Calculated properties

Task: estimate the ωB97X-D3(BJ) result for gaseous CHCl=CHCl⁻ (doublet, much stretched, anion of: (Z)-1,2-dichloroethylene).
Answer: closest C-Cl distance 1.840 Å, closest C-H distance 1.081 Å and C–C distance 1.293 Å